Simulation summary

* Ba6Sb2AsTe (P21/c, No. 14), 121Sb Mössbauer parameters: r²SCAN+rVV10 Sb isomer shift δ (vs. InSb) 0.88 mm/s, nuclear quadrupole coupling constant of antimony -2.91 mm/s, zz component of the Sb electric-field-gradient tensor in its principal axis system 6.63 ×10²¹ V/m², quadrupole asymmetry parameter for antimony 0.94
* Tutton salt Tl2Cu(SO4)2·6H2O: r²SCAN+U n(H 1s) per atom summed over filled states 0.4, H 1s-band center vs. VBM (occupied states) -7.22 eV, n(S 3p) per atom summed over filled states 1.2, S 3p-band center vs. VBM (occupied states) -5.99 eV, n(O 2p) per atom summed over filled states 4.9, O 2p-band center vs. VBM (occupied states) -3.38 eV